At the DFT-HSE06 level, GaIn₃P₂Sb₂ (Amm2, no. 38) shows a V/N of 28.6 Å^3/atom. At the DFT-PBEsol level, IrCo4Al5 (P4/mmm) shows a B_0 of 204 GPa.